First-principles data

* Pb<sub>3</sub>S<sub>2</sub>Br<sub>2</sub> [C2/m]: DFT (PBEsol) bulk modulus K 17 GPa
* CdHgSSe [P3m1]: DFT (PBEsol) bulk modulus K 55 GPa